Compound & Case & Functional & Remark & Result \\
\hline
the reaction Ti(NH3)F4* → Ti(NH3)F3* + F* on N/Ti-terminated TiN(100) & - & harmonic transition-state theory on r²SCAN+rVV10//rev-vdW-DF2 & the same calculation in rev-vdW-DF2 missed its lab check on barriers & log10(k$_{f}$/s⁻¹) at 200 °C -5.2; log10(k$_{f}$/s⁻¹) at 300 °C -2.3; log10(k$_{f}$/s⁻¹) at 400 °C -0.2 \\
reaction Mo((CH3)3CN)2* → Mo((CH3)3CN)* + (CH3)3CN* on Si-terminated tetragonal MoSi2(112) & - & harmonic transition-state theory on r²SCAN+rVV10//rev-vdW-DF2 & the same calculation in rev-vdW-DF2 missed its lab check on barriers; the saddle has no imaginary mode on a rigid slab; a much lower path may exist & log10(k$_{f}$/s⁻¹) at 200 °C -1.8; log10(k$_{f}$/s⁻¹) at 300 °C 0.6; log10(k$_{f}$/s⁻¹) at 400 °C 2.4; log10 of the reverse rate coefficient in s⁻¹ per surface site at 300 °C, for unit coverages of the reacting species -0.6 \\
reaction TiI4* + Si* → TiI3* + SiI* on Si-terminated C54-TiSi2(111) precovered with 8.8 Si per nm² & supercell area of 1.36 nm² & harmonic transition-state theory on r²SCAN+rVV10//rev-vdW-DF2 & the same calculation in rev-vdW-DF2 missed its lab check on clean surfaces' barriers; may be too fast, as any rise to the separated fragments isn't counted & log10 of the forward reaction rate per site in s⁻¹ at unit coverages and 200 °C 7.8; log10 of the forward reaction rate per site in s⁻¹ at unit coverages and 300 °C 8.6; log10 of the forward reaction rate per site in s⁻¹ at unit coverages and 400 °C 9.1 \\
reaction [CH3][N]1[SiH]2[N]([CH3])[C]12[CH3]* → cyclo[C(CH3)(NCH3)N(CH3)SiH]* on Ir(111) & - & harmonic transition-state theory on optB88-vdW//rev-vdW-DF2 & the same calculation in rev-vdW-DF2 missed its lab check on barriers; a pose with a barely broken bond is lower; it probably has a faster way to split; further bonds break past the saddle & log10(k$_{f}$/s⁻¹) at 200 °C 8.3; log10(k$_{f}$/s⁻¹) at 300 °C 9.2; log10(k$_{f}$/s⁻¹) at 400 °C 9.7 \\
reaction NH$_{3}$* + Cl* → NH$_{2}$* + HCl* on the Mo(110) surface & - & harmonic transition-state theory on rev-vdW-DF2 & this method missed its lab check on barriers; probably too high; only an estimate, as no saddle converged & log10 of the forward reaction rate per site in s⁻¹ at unit coverages and 200 °C -4.1; log10 of the forward reaction rate per site in s⁻¹ at unit coverages and 300 °C -1.0; log10 of the forward reaction rate per site in s⁻¹ at unit coverages and 400 °C 1.2; log10 of the reverse rate coefficient in s⁻¹ per surface site at 300 °C, for unit coverages of the reacting species 11.7 \\
dissociation of adsorbed CH$_{3}$CHCH into CH$_{3}$CCH* and H* on Si-terminated CoSi$_{2}$(111) & - & harmonic transition-state theory on RPBE//rev-vdW-DF2 & - & log10(k$_{f}$/s⁻¹) at 200 °C 3.6; log10(k$_{f}$/s⁻¹) at 300 °C 5.3; log10(k$_{f}$/s⁻¹) at 400 °C 6.5; log10 of the reverse rate coefficient in s⁻¹ per surface site at 300 °C, for unit coverages of the reacting species 4.4 \\
formation of cyclo[C(CHCH$_{3}$)CHCHCHCH]* and H* from adsorbed C5H4Et on Rh(211) & - & harmonic transition-state theory on optB88-vdW//rev-vdW-DF2 & the same calculation in rev-vdW-DF2 missed its lab check on barriers & log10(k$_{f}$/s⁻¹) at 200 °C 9.1; log10(k$_{f}$/s⁻¹) at 300 °C 9.8; log10(k$_{f}$/s⁻¹) at 400 °C 10.2; log10 of the reverse rate coefficient in s⁻¹ per surface site at 300 °C, for unit coverages of the reacting species 6.0 \\
reaction Al(Me-amd)(C2H5)2* → Al(C2H5)2* + Me-amd* on Al-terminated θ-CuAl2(001) & Me-amd: N,N'-dimethylacetamidinate & harmonic transition-state theory on rev-vdW-DF2 & this method missed its lab check on barriers; a lower path, on which other bonds change too, may exist; DFT didn't follow the whole path & log10(k$_{f}$/s⁻¹) at 200 °C -1.0; log10(k$_{f}$/s⁻¹) at 300 °C 1.6; log10(k$_{f}$/s⁻¹) at 400 °C 3.5; log10 of the reverse rate coefficient in s⁻¹ per surface site at 300 °C, for unit coverages of the reacting species 2.0; log10 of the fraction of gas-phase collisions with the surface that lead to reaction at 300 °C -5.0 \\
decomposition of surface-bound Mo(CH$_{3}$NCH$_{2}$) to Mo* and CH$_{3}$NCH$_{2}$* on Si-terminated Mo$_{3}$Si (110) & - & harmonic transition-state theory on rev-vdW-DF2 & this method missed its lab check on barriers & log10(k$_{f}$/s⁻¹) at 200 °C 1.5; log10(k$_{f}$/s⁻¹) at 300 °C 3.4; log10(k$_{f}$/s⁻¹) at 400 °C 4.8; log10 of the reverse rate coefficient in s⁻¹ per surface site at 300 °C, for unit coverages of the reacting species 7.6 \\
CCN* → CN* + C* on Al/Co-terminated CoAl(110) & - & harmonic transition-state theory on optB88-vdW//rev-vdW-DF2 & the same calculation in rev-vdW-DF2 missed its lab check on barriers & log10(k$_{f}$/s⁻¹) at 200 °C 0.3; log10(k$_{f}$/s⁻¹) at 300 °C 2.5; log10(k$_{f}$/s⁻¹) at 400 °C 4.0; log10 of the reverse rate coefficient in s⁻¹ per surface site at 300 °C, for unit coverages of the reacting species -1.0 \\
the reaction RuH2(PF3)3* → RuH2(PF3)2* + PF3* on Ru/Si-terminated CsCl-type RuSi(110) & - & harmonic transition-state theory on rev-vdW-DF2 & this method missed its lab check on barriers & log10(k$_{f}$/s⁻¹) at 200 °C 5.3; log10(k$_{f}$/s⁻¹) at 300 °C 6.5; log10(k$_{f}$/s⁻¹) at 400 °C 7.3; log10 of the reverse rate coefficient in s⁻¹ per surface site at 300 °C, for unit coverages of the reacting species 1.7 \\
the reaction SiH2* → SiH* + H* on Ni/Si-terminated NiSi(111) & - & harmonic transition-state theory on optB88-vdW//rev-vdW-DF2 & the same calculation in rev-vdW-DF2 missed its lab check on barriers; the saddle has no imaginary mode on a rigid slab; the surface itself rearranges & log10(k$_{f}$/s⁻¹) at 200 °C 8.3; log10(k$_{f}$/s⁻¹) at 300 °C 9.0; log10(k$_{f}$/s⁻¹) at 400 °C 9.5; log10 of the reverse rate coefficient in s⁻¹ per surface site at 300 °C, for unit coverages of the reacting species 2.1 \\
SiO* dissociation to O* and Si* on δ-Ni$_{2}$Si(100) with Ni termination (indexed with b < a < c) & - & harmonic transition-state theory on rev-vdW-DF2 & this method missed its lab check on barriers & log10(k$_{f}$/s⁻¹) at 200 °C 5.0; log10(k$_{f}$/s⁻¹) at 300 °C 6.4; log10(k$_{f}$/s⁻¹) at 400 °C 7.4; log10 of the fraction of gas-phase collisions with the surface that lead to reaction at 300 °C 0.0 \\
*CH$_{3}$ → *CH$_{2}$ + *H on the Al/Sc-terminated Al$_{3}$Sc(111) facet & - & harmonic transition-state theory on rev-vdW-DF2 & this method missed its lab check on barriers & log10(k$_{f}$/s⁻¹) at 200 °C 3.8; log10(k$_{f}$/s⁻¹) at 300 °C 5.4; log10(k$_{f}$/s⁻¹) at 400 °C 6.5; log10 of the reverse rate coefficient in s⁻¹ per surface site at 300 °C, for unit coverages of the reacting species 2.1 \\
the reaction SiH2CH3* → CH3* + SiH2* on Si-terminated TiSi(210) (axes b < c < a) & - & harmonic transition-state theory on RPBE//rev-vdW-DF2 & - & log10(k$_{f}$/s⁻¹) at 200 °C -1.9; log10(k$_{f}$/s⁻¹) at 300 °C 0.7; log10(k$_{f}$/s⁻¹) at 400 °C 2.5; log10 of the reverse rate coefficient in s⁻¹ per surface site at 300 °C, for unit coverages of the reacting species 8.5 \\
the reaction Al(CH3CH(CH2)CH3)3* + RhCl(CO)2* → Al(CH3CH(CH2)CH3)3Cl* + Rh(CO)2* on Al/Rh-terminated RhAl(110) & - & harmonic transition-state theory on optB88-vdW//rev-vdW-DF2 & the same calculation in rev-vdW-DF2 missed its lab check on barriers; only an estimate, as no saddle converged & log10 of the forward reaction rate per site in s⁻¹ at unit coverages and 200 °C 0.4; log10 of the forward reaction rate per site in s⁻¹ at unit coverages and 300 °C 2.7; log10 of the forward reaction rate per site in s⁻¹ at unit coverages and 400 °C 4.2; log10 of the reverse rate coefficient in s⁻¹ per surface site at 300 °C, for unit coverages of the reacting species -1.8 \\
reaction Ta(Cp)* → Ta* + (Cp)* on Al-terminated Al3Ta(110) & - & harmonic transition-state theory on RPBE//rev-vdW-DF2 & - & log10(k$_{f}$/s⁻¹) at 200 °C -15.4; log10(k$_{f}$/s⁻¹) at 300 °C -10.4; log10(k$_{f}$/s⁻¹) at 400 °C -6.9; log10 of the reverse rate coefficient in s⁻¹ per surface site at 300 °C, for unit coverages of the reacting species 8.1 \\
Ti(C$_{2}$H$_{5}$)I$_{3}$_ad → Ti(C$_{2}$H$_{4}$)I$_{3}$_ad + H_ad on Al-terminated γ-TiAl (110) & - & harmonic transition-state theory on optB88-vdW//rev-vdW-DF2 & the same calculation in rev-vdW-DF2 missed its lab check on barriers; further bonds break past the saddle & log10(k$_{f}$/s⁻¹) at 200 °C 4.2; log10(k$_{f}$/s⁻¹) at 300 °C 5.7; log10(k$_{f}$/s⁻¹) at 400 °C 6.8; log10 of the reverse rate coefficient in s⁻¹ per surface site at 300 °C, for unit coverages of the reacting species 5.5 \\
reaction Ru(PhEt)(chd)* + O* → Ru(PhEt)* + cyclo[CH(O)CH2CH2CHCHCH]* on Ru(10-15) & PhEt: ethylbenzene, chd: 1,3-cyclohexadiene & harmonic transition-state theory on rev-vdW-DF2 & this method missed its lab check on barriers; a bond is so stretched that an adsorbate may be little more than its pieces; the barrier may be far too high, as the path may not begin at the reactant's lowest pose; the path may not begin at the reactant's pose; DFT didn't follow the whole path & log10 of the forward reaction rate per site in s⁻¹ at unit coverages and 200 °C -22.1; log10 of the forward reaction rate per site in s⁻¹ at unit coverages and 300 °C -16.0; log10 of the forward reaction rate per site in s⁻¹ at unit coverages and 400 °C -11.7 \\
reaction Mo((CH3)3CN)2(N(CH3)2)(NH2)* → Mo((CH3)3CN)2(NH2)* + N(CH3)2* on Mo/N-terminated β-Mo2N(001) & - & harmonic transition-state theory on optB88-vdW//rev-vdW-DF2 & the same calculation in rev-vdW-DF2 missed its lab check on barriers; the program warned about an electronic state & log10(k$_{f}$/s⁻¹) at 200 °C 1.2; log10(k$_{f}$/s⁻¹) at 300 °C 3.4; log10(k$_{f}$/s⁻¹) at 400 °C 5.0; log10 of the reverse rate coefficient in s⁻¹ per surface site at 300 °C, for unit coverages of the reacting species 8.2 \\
CH$_{2}$CH* → CH$_{2}$* + CH* on Al-terminated RuAl(100) & - & harmonic transition-state theory on optB88-vdW//rev-vdW-DF2 & the same calculation in rev-vdW-DF2 missed its lab check on barriers & log10(k$_{f}$/s⁻¹) at 200 °C -8.4; log10(k$_{f}$/s⁻¹) at 300 °C -4.8; log10(k$_{f}$/s⁻¹) at 400 °C -2.4; log10 of the reverse rate coefficient in s⁻¹ per surface site at 300 °C, for unit coverages of the reacting species 1.5 \\
elementary step SiH$_{2}$F$_{2}$* + * → SiH$_{2}$F* + F* on tetragonal WSi$_{2}$(112) with Si termination & - & harmonic transition-state theory on optB88-vdW//rev-vdW-DF2 & the same calculation in rev-vdW-DF2 missed its lab check on barriers & log10(k$_{f}$/s⁻¹) at 200 °C 4.7; log10(k$_{f}$/s⁻¹) at 300 °C 5.8; log10(k$_{f}$/s⁻¹) at 400 °C 6.6; log10 of the reverse rate coefficient in s⁻¹ per surface site at 300 °C, for unit coverages of the reacting species -1.9; log10 of the fraction of gas-phase collisions with the surface that lead to reaction at 300 °C -6.9 \\
the reaction CH* → C* + H* on Si-terminated IrSi(011) (axes b < a < c) & - & harmonic transition-state theory on RPBE//rev-vdW-DF2 & the surface itself rearranges & log10(k$_{f}$/s⁻¹) at 200 °C -1.4; log10(k$_{f}$/s⁻¹) at 300 °C 1.2; log10(k$_{f}$/s⁻¹) at 400 °C 3.0; log10 of the reverse rate coefficient in s⁻¹ per surface site at 300 °C, for unit coverages of the reacting species 5.8 \\
bond scission of adsorbed CH$_{3}$C(CH$_{3}$)(O)NC(CH$_{3}$)N that gives CH$_{3}$C(CH$_{3}$)NC(CH$_{3}$)N* and O* on copper (111) & - & harmonic transition-state theory on optB88-vdW//rev-vdW-DF2 & the same calculation in rev-vdW-DF2 missed its lab check on barriers & log10(k$_{f}$/s⁻¹) at 200 °C 5.4; log10(k$_{f}$/s⁻¹) at 300 °C 6.7; log10(k$_{f}$/s⁻¹) at 400 °C 7.7; log10 of the reverse rate coefficient in s⁻¹ per surface site at 300 °C, for unit coverages of the reacting species 6.7 \\
reaction of adsorbed TaH$_{2}$ with adsorbed H to form adsorbed TaH and adsorbed H$_{2}$ on the Si-terminated (10-12) facet of TaSi$_{2}$ & - & harmonic transition-state theory on optB88-vdW//rev-vdW-DF2 & the same calculation in rev-vdW-DF2 missed its lab check on barriers; the surface itself rearranges & log10 of the forward reaction rate per site in s⁻¹ at unit coverages and 200 °C 1.6; log10 of the forward reaction rate per site in s⁻¹ at unit coverages and 300 °C 3.8; log10 of the forward reaction rate per site in s⁻¹ at unit coverages and 400 °C 5.4; log10 of the reverse rate coefficient in s⁻¹ per surface site at 300 °C, for unit coverages of the reacting species 7.2 \\
SiIN(C(CH$_{3}$)(NCH(CH$_{3}$)$_{2}$))(CH(CH$_{3}$)$_{2}$)* decomposition to SiI* and iPr-amd* on CoSi(100) with Co/Si termination & iPr-amd: N,N'-diisopropylacetamidinate & harmonic transition-state theory on optB88-vdW//rev-vdW-DF2 & the same calculation in rev-vdW-DF2 missed its lab check on barriers; no saddle, as the path falls straight to the products & log10(k$_{f}$/s⁻¹) at 200 °C 12.0; log10(k$_{f}$/s⁻¹) at 300 °C 12.1; log10(k$_{f}$/s⁻¹) at 400 °C 12.2; log10 of the reverse rate coefficient in s⁻¹ per surface site at 300 °C, for unit coverages of the reacting species 6.9 \\
reaction W(CH$_{3}$)Cl$_{5}$* + H* → WCl$_{5}$* + CH$_{4}$* on the W(110) surface & - & harmonic transition-state theory on RPBE//rev-vdW-DF2 & the path may rise further; the barrier may be far too high, as the path may not begin at the reactant's lowest pose; only an estimate, as no saddle converged & log10 of the forward reaction rate per site in s⁻¹ at unit coverages and 200 °C 13.0; log10 of the forward reaction rate per site in s⁻¹ at unit coverages and 300 °C 13.1; log10 of the forward reaction rate per site in s⁻¹ at unit coverages and 400 °C 13.1; log10 of the reverse rate coefficient in s⁻¹ per surface site at 300 °C, for unit coverages of the reacting species -12.2 \\
chlorine abstraction by the Si-terminated NiSi$_{2}$(111) surface (SiClN(C(CH$_{3}$)(NCH(CH$_{3}$)$_{2}$))(CH(CH$_{3}$)$_{2}$)* → SiN(C(CH$_{3}$)(NCH(CH$_{3}$)$_{2}$))(CH(CH$_{3}$)$_{2}$)* + Cl*) & - & harmonic transition-state theory on rev-vdW-DF2 & this method missed its lab check on barriers & log10(k$_{f}$/s⁻¹) at 200 °C 6.7; log10(k$_{f}$/s⁻¹) at 300 °C 7.8; log10(k$_{f}$/s⁻¹) at 400 °C 8.5; log10 of the reverse rate coefficient in s⁻¹ per surface site at 300 °C, for unit coverages of the reacting species 5.7 \\
dissociation of adsorbed Al(C$_{2}$H$_{5}$)$_{3}$Br into Al(C$_{2}$H$_{5}$)$_{3}$* and Br* on Al-terminated Al$_{3}$Ti(110) & - & harmonic transition-state theory on rev-vdW-DF2 & this method missed its lab check on barriers; a reactant or product has no intact minimum & log10(k$_{f}$/s⁻¹) at 200 °C 9.2; log10(k$_{f}$/s⁻¹) at 300 °C 9.9; log10(k$_{f}$/s⁻¹) at 400 °C 10.4 \\
dissociation of adsorbed CH$_{2}$CCH$_{2}$ into adsorbed CH$_{2}$CCH and an adsorbed H atom on Si-terminated MnP-type RhSi(011) (axes b < a < c) & - & harmonic transition-state theory on optB88-vdW//rev-vdW-DF2 & the same calculation in rev-vdW-DF2 missed its lab check on barriers & log10(k$_{f}$/s⁻¹) at 200 °C 2.0; log10(k$_{f}$/s⁻¹) at 300 °C 4.0; log10(k$_{f}$/s⁻¹) at 400 °C 5.4; log10 of the reverse rate coefficient in s⁻¹ per surface site at 300 °C, for unit coverages of the reacting species 6.8; log10 of the fraction of gas-phase collisions with the surface that lead to reaction at 300 °C 0.0 \\
surface reaction SiF$_{2}$N(CH$_{3}$)$_{2}$* → SiFN(CH$_{3}$)$_{2}$* + F* on the Si-terminated PtSi(011) surface (axes b < a < c) & - & harmonic transition-state theory on optB88-vdW//rev-vdW-DF2 & the same calculation in rev-vdW-DF2 missed its lab check on barriers & log10(k$_{f}$/s⁻¹) at 200 °C 2.9; log10(k$_{f}$/s⁻¹) at 300 °C 4.7; log10(k$_{f}$/s⁻¹) at 400 °C 6.0; log10 of the reverse rate coefficient in s⁻¹ per surface site at 300 °C, for unit coverages of the reacting species 4.3 \\
bond scission of adsorbed CH$_{2}$CN that gives CHCN* and H* on cobalt (0001) & - & harmonic transition-state theory on rev-vdW-DF2 & this method missed its lab check on barriers & log10(k$_{f}$/s⁻¹) at 200 °C 5.2; log10(k$_{f}$/s⁻¹) at 300 °C 6.6; log10(k$_{f}$/s⁻¹) at 400 °C 7.6; log10 of the reverse rate coefficient in s⁻¹ per surface site at 300 °C, for unit coverages of the reacting species 7.0 \\